According to GW (G₀W₀@HSE06), Sc2CF2 [R-3m] (start: HSE06) has a theoretical band gap of 2.4 eV.
According to DD-r2SCANH, orthorhombic perovskite KCaCl3 has a theoretical band gap of 9.1 eV.
At the PBE level, Mg3Nb6O11 [P-3m1] shows a theoretical band gap of 0.3 eV.
According to HSEsol, SrAs [P-62m] has a theoretical band gap of 0.6 eV.
At the r2SCAN+rVV10 level, Li2AuSb [F-43m] shows a theoretical band gap of 0.0 eV.
According to HSE06, PrAuBi2 [P4/nmm] (remark: 4f levels left out) has a theoretical band gap of 0.0 eV.
According to r2SCAN, LuMnRu2 [Fm-3m] has a theoretical band gap of 0.0 eV.
At the r2SCAN0 level, AcP3O9 [C2221] shows a theoretical band gap of 8.5 eV.